Calculated properties

Compound; Space group; System; Theory; Remark; Conduction-band effective mass [m_0]
Ba2LaTaO6; C2/m; -1% strain applied along the [100] axis; DFT-PBEsol; doubtful; 0.77